Computed values

| compound | symmetry | system | method | remark | γ_surf [J/m2] |
|---|---|---|---|---|---|
| VMnB2(013) surface | Amm2, no. 38 | - | r2SCAN meta-GGA | - | 3.14 |
| lanthanum zirconate pyrochlore(111) surface | - | - | r2SCAN meta-GGA | may be polar | 1.49 |
| Co5Si3(112) surface | I4/mcm, no. 140 | - | r2SCAN meta-GGA | - | 1.81 |
| Li3Ni2As2Cl | I4/mmm | (001) surface, no spin | r2SCAN meta-GGA | - | 0.27 |
| CuMg2AlTe4(102) surface | I-42m, no. 121 | - | r2SCAN+rVV10 | - | 0.50 |
| TiP2Se6 | Fdd2 | (111) surface | r2SCAN meta-GGA | - | 0.16 |
| ZrNb3Fe8(111) surface | P-4m2, no. 115 | - | r2SCAN meta-GGA | - | 2.70 |
| YCo(001) surface | I4_1/amd, no. 141 | - | r2SCAN meta-GGA | - | 1.26 |
| Nb6VGe | Pm-3 | (100) surface | r2SCAN meta-GGA | - | 2.31 |
| YCoSi2 | Cmcm | (101) surface, no spin | r2SCAN meta-GGA | - | 1.65 |
| Li15Mn4O(PO4)3P4(106) surface | P-42m, no. 111 | - | r2SCAN meta-GGA | perhaps lowered by a distortion | 1.14 |
| MnCr2VTe6 | P-31m | (10-10) surface | r2SCAN meta-GGA | - | 0.56 |
| NaZnBi | Pnma | (100) surface | r2SCAN+rVV10 | - | 0.45 |
| CdPo | P63mc | (10-10) surface | r2SCAN meta-GGA | - | 0.18 |
| strontium iodide(110) surface | Fm-3m, no. 225 | - | r2SCAN meta-GGA | - | 0.17 |
| barium monoferrite (BaFe2S4) | - | (310) face | r2SCAN meta-GGA | may be polar | 0.44 |
| Ca2TiTcO6(001) surface | P2_1/c, no. 14 | - | r2SCAN meta-GGA | may be polar | 1.40 |
| Cu3GaTe4(102) surface | I-42m, no. 121 | - | r2SCAN+rVV10 | - | 0.57 |
| FePd6AlB(201) surface | P4, no. 75 | - | r2SCAN meta-GGA | - | 1.68 |
| L12 triiron aluminide(221) surface | Pm-3m, no. 221 | - | r2SCAN meta-GGA | - | 2.41 |
| spinel cadmium chromium sulfide(111) surface | - | - | r2SCAN meta-GGA | - | 1.03 |
| ZrRh4Ir(111) surface | Cmmm, no. 65 | - | r2SCAN meta-GGA | - | 2.46 |
| Ti3GaB8 | P6/mmm | (11-21) surface | r2SCAN meta-GGA | - | 2.31 |
| nitrogen dioxide(100) surface | Pnma, no. 62 | - | r2SCAN+rVV10 | perhaps lowered by a distortion | 0.16 |
| Tl2WO6(10-10) surface | P321, no. 150 | - | r2SCAN meta-GGA | - | 0.84 |
| Rb5Zr4F21 | P21 | (010) surface | r2SCAN+rVV10 | - | 0.38 |
| ScHg2Sn(001) surface | Cmcm, no. 63 | - | r2SCAN+rVV10 | - | 0.77 |
| Zr3TaOs3Si2(10-10) surface | P-62m, no. 189 | - | r2SCAN meta-GGA | - | 2.66 |
| V4Fe8Ga3Si(210) surface | Pm-3m, no. 221 | - | r2SCAN meta-GGA | - | 2.48 |
| NbWO4(001) surface | P2_1, no. 4 | - | r2SCAN meta-GGA | - | 1.51 |
| Y7Mg2H10 | I4/mmm | (109) surface | r2SCAN meta-GGA | - | 0.98 |
| CaZn3Fe8O16(101) surface | I-42d, no. 122 | - | r2SCAN+U | may be polar | 1.39 |